Computed values

At the DFT (r2SCAN) level, tetragonal Ti3CuLa2O10 [I-4m2] shows an energy separation to the next valence band of the same spin of 0.37 eV.